Cd2ZnHgS4 (space group Pc), 2 + 2 superlattice by r²SCAN → avg. distance from Hg to its 4 NNs 2.583 angstrom, avg. distance from Zn to its 4 NNs 2.361 angstrom
MgHgCd₂Se₄ (space group P222₁), 2 + 2 superlattice by HSE06 → avg. distance from Hg to its 4 NNs 2.671 angstrom